Task: estimate the DFT (PBE) result for neutral antisite Ru on the Si sublattice in Ru2HgSi (P4/mmm) (32-atom supercell) (remark: doubtful).
Answer: density of states N(E) averaged over approximately E_F ± 0.4 eV 0.990 states/eV per atom

Task: estimate the PBE+D3(BJ) result for the 2H-Au(10-10) surface (20.2 Å thick film).
Answer: density of states N(E) averaged over approximately E_F ± 0.4 eV 0.320 states/eV per atom

Task: estimate the DFT-LDA result for MgAg2La (Fm-3m).
Answer: density of states N(E) averaged over approximately E_F ± 0.4 eV 0.700 states/eV per atom

Q: What does DFT (PBE) give for La at the Ca position in cubic Laves phase CaAl2 (6.25% La substitution)?
A: The density of states N(E) averaged over approximately E_F ± 0.4 eV is 0.540 states/eV per atom.

Q: What does DFT (PBEsol) give for vanadium at the Mo position in ReMoO6 (P4mm) (1/4 substitution)?
A: The density of states N(E) averaged over approximately E_F ± 0.4 eV is 0.170 states/eV per atom.

Q: What does optB88-vdW give for an isolated sheet of NbSe2 (remark: doubtful)?
A: The density of states N(E) averaged over approximately E_F ± 0.4 eV is 0.701 states/eV per atom.

Q: What does DFT (PBEsol) give for Ti at the W position in WN (P63mc) (12.5% Ti substitution)?
A: The density of states N(E) averaged over approximately E_F ± 0.4 eV is 0.643 states/eV per atom.

Task: estimate the DFT-LDA result for AgCuAl (Imm2).
Answer: density of states N(E) averaged over approximately E_F ± 0.4 eV 0.227 states/eV per atom

Task: estimate the r2SCAN+SOC result for HfNb2VC4 (R3m).
Answer: density of states N(E) averaged over approximately E_F ± 0.4 eV 0.379 states/eV per atom

Task: estimate the DFT (PBE) result for Sb at the Sn position in Nb6InSn (Pm-3) (1/4 substitution) (remark: doubtful: the average over energy may be far from the value at the Fermi level itself, and can even change the other way).
Answer: density of states N(E) averaged over approximately E_F ± 0.4 eV 1.173 states/eV per atom

Q: What does r2SCAN meta-GGA give for PtSTe (P-3m1)?
A: The density of states N(E) averaged over approximately E_F ± 0.4 eV is 0.371 states/eV per atom.

Task: estimate the DFT (PBEsol) result for a neutral missing Al atom (10-fold site) in RuCuAl4 (R-3m) (24-atom supercell).
Answer: density of states N(E) averaged over approximately E_F ± 0.4 eV 0.441 states/eV per atom

Task: estimate the r2SCAN meta-GGA result for a neutral missing Bi atom in C15 Au2Bi (24-atom supercell).
Answer: density of states N(E) averaged over approximately E_F ± 0.4 eV 0.316 states/eV per atom

Task: estimate the revPBE result for a neutral missing N atom (site 2 of 3) in Hf4TiN5 (R-3m) (30-atom supercell).
Answer: density of states N(E) averaged over approximately E_F ± 0.4 eV 0.356 states/eV per atom

Task: estimate the r2SCAN meta-GGA result for a neutral missing Nb atom (site 3 of 3) in TaNb3N4 (Pmm2) (32-atom supercell).
Answer: density of states N(E) averaged over approximately E_F ± 0.4 eV 0.246 states/eV per atom

Task: estimate the RPBE result for V2TaMoSi4 (Pmm2).
Answer: density of states N(E) averaged over approximately E_F ± 0.4 eV 0.608 states/eV per atom

Q: What does DFT (PBE) give for MnFeNi6 (P4/mmm) (under -2% of biaxial strain in the (001) plane)?
A: The density of states N(E) averaged over approximately E_F ± 0.4 eV is 0.817 states/eV per atom, the spin polarisation near the Fermi level is -19.18 % and the largest single-site spin moment (m_max) is 3.114 Bohr magnetons.

Task: estimate the DFT-LDA result for neutral interstitial B in TiMoN2 (P-3m1) (36-atom supercell).
Answer: density of states N(E) averaged over approximately E_F ± 0.4 eV 0.299 states/eV per atom

Task: estimate the DFT (PBE) result for Pd at the Pt position (5-fold site) in MoPt2Si3 (Pmc21) (12.5% Pd substitution).
Answer: density of states N(E) averaged over approximately E_F ± 0.4 eV 0.220 states/eV per atom

Q: What does DFT (PBE) give for Na at the Ca position (5-fold site) in Ca4AlBi (P4mm) (1/16 substitution)?
A: The density of states N(E) averaged over approximately E_F ± 0.4 eV is 0.618 states/eV per atom.

Task: estimate the DFT (PBE) result for a neutral missing Ge atom in PdNiGeSi (P21/m) (32-atom supercell).
Answer: density of states N(E) averaged over approximately E_F ± 0.4 eV 0.347 states/eV per atom

Task: estimate the DFT (PBE) result for a neutral missing W atom (next to 6 Mo and 2 W) in W3Mo5 (Pmmm) (32-atom supercell).
Answer: density of states N(E) averaged over approximately E_F ± 0.4 eV 0.601 states/eV per atom

Task: estimate the DFT (PBEsol) result for TaNbAl6 (P4/mmm).
Answer: density of states N(E) averaged over approximately E_F ± 0.4 eV 0.171 states/eV per atom

Q: What does PBE+D3(BJ) give for Zn at the In position in InGa3Te4 (P3m1) (1/4 substitution)?
A: The density of states N(E) averaged over approximately E_F ± 0.4 eV is 0.111 states/eV per atom.

Task: estimate the DFT (PBE) result for Bi5SbNi6 (R32).
Answer: density of states N(E) averaged over approximately E_F ± 0.4 eV 0.607 states/eV per atom

Task: estimate the DFT-LDA result for a neutral Rh-on-Te antisite in RhTe2 (Pa-3) (24-atom cell).
Answer: density of states N(E) averaged over approximately E_F ± 0.4 eV 0.647 states/eV per atom

Q: What does r2SCAN meta-GGA give for V substituting for Ta (next to 8 Ta) in Ta2W (P4/mmm) (1 in 16)?
A: The density of states N(E) averaged over approximately E_F ± 0.4 eV is 0.902 states/eV per atom.

Task: estimate the optB88-vdW result for R8 Ge (R-3) (under +2.4% of biaxial strain in the (0001) plane).
Answer: density of states N(E) averaged over approximately E_F ± 0.4 eV 0.208 states/eV per atom

Task: estimate the DFT (PBEsol) result for Sb at the Sn position (next to 1 Si and 3 Sn) in Sn2Si3 (C2/m) (1/12 substitution).
Answer: density of states N(E) averaged over approximately E_F ± 0.4 eV 0.190 states/eV per atom

Task: estimate the DFT (PBE) result for Co4HfZrSi4 (Cmmm).
Answer: density of states N(E) averaged over approximately E_F ± 0.4 eV 0.547 states/eV per atom

Task: estimate the DFT (PBEsol) result for HfTiSi2 (Pmn21).
Answer: density of states N(E) averaged over approximately E_F ± 0.4 eV 0.349 states/eV per atom

Task: estimate the DFT (PBEsol) result for V substituting for Ti in TiNiSi (P4/nmm) (25% V).
Answer: density of states N(E) averaged over approximately E_F ± 0.4 eV 0.720 states/eV per atom